According to DFT-r2SCAN, tetragonal Mg-Zr-Ag compound Mg$_{4}$ZrAg$_{5}$ [P4/mmm] (under biaxial strain of +0.5% in the (110) plane) has a perpendicular strain ε$_{⊥}$ along the (110) normal of -0.355 %.

According to DFT-HSE06, tetragonal K$_{4}$Cd$_{4}$As$_{2}$BiSb [I4mm] (under biaxial strain of -2.4% in the (110) plane) has a perpendicular strain ε$_{⊥}$ along the (110) normal of 1.118 %.

At the DFT-HSE06 level, stannite Cu2HgGeS4 [I-42m] (-1% biaxial strain in the (110) plane) shows a perpendicular strain ε$_{⊥}$ along the (110) normal of 0.755 %.

At the DFT-r2SCAN level, tetragonal Ag$_{6}$SnSO$_{8}$ [I4$_{1}$/amd] (under biaxial strain of -1% in the (110) plane) shows a perpendicular strain ε$_{⊥}$ along the (110) normal of 1.327 %.

According to DFT-r2SCAN, Nb5CuAl4 [P4/mmm] (+1.6% biaxial strain in the (110) plane) has a perpendicular strain ε$_{⊥}$ along the (110) normal of -2.610 %.

According to DFT-r2SCAN, Au1 Mn3 N1 [P-4m2, no. 115] ((110) biaxial strain, ε = +3%) has a perpendicular strain ε$_{⊥}$ along the (110) normal of -2.098 %.

According to DFT-r2SCAN, tetragonal Hf-Pd compound HfPd [P4/nmm] (under biaxial strain of +3% in the (110) plane) has a perpendicular strain ε$_{⊥}$ along the (110) normal of -2.041 %.

At the DFT-HSE06 level, tetragonal Pb$_{2}$Cd$_{2}$SnS$_{5}$ (lead cadmium tin sulfide) [I4mm] (under biaxial strain of -0.5% in the (110) plane) shows a perpendicular strain ε$_{⊥}$ along the (110) normal of 0.140 %.

According to DFT-r2SCAN, tetragonal Ni$_{8}$B$_{3}$C [P422] (under biaxial strain of +1.2% in the (110) plane) has a perpendicular strain ε$_{⊥}$ along the (110) normal of -0.959 %.

At the DFT-r2SCAN level, tetragonal Ta-Nb-Sn compound TaNbSn$_{4}$ [I422] (under biaxial strain of +1.5% in the (110) plane) shows a perpendicular strain ε$_{⊥}$ along the (110) normal of -0.843 %.

According to DFT-r2SCAN, tetragonal Sr$_{4}$Hf$_{3}$O$_{10}$ (strontium hafnium oxide) [I4/mmm] (under biaxial strain of +0.5% in the (110) plane) has a perpendicular strain ε$_{⊥}$ along the (110) normal of -0.355 %.

According to DFT-r2SCAN, B11 TiAu [P4/nmm] (under biaxial strain of +1.5% in the (110) plane) has a perpendicular strain ε$_{⊥}$ along the (110) normal of -0.994 %.

According to DFT-r2SCAN, tetragonal Ta-W-Mo compound Ta$_{6}$WMo [I4/mmm] (under biaxial strain of +1% in the (110) plane) has a perpendicular strain ε$_{⊥}$ along the (110) normal of -1.192 %.

According to DFT-r2SCAN, Fe3CoPd2Ni6 [P4mm] (+0.5% biaxial strain in the (110) plane) has a perpendicular strain ε$_{⊥}$ along the (110) normal of -0.330 %.

According to DFT-HSE06, Cu6TaVTe8 [P-4m2] (+1% biaxial strain in the (110) plane) has a perpendicular strain ε$_{⊥}$ along the (110) normal of -0.511 %.

According to DFT-r2SCAN, tetragonal V-Pd compound VPd$_{7}$ [I4/mmm] (under biaxial strain of +3% in the (110) plane) has a perpendicular strain ε$_{⊥}$ along the (110) normal of -2.166 %.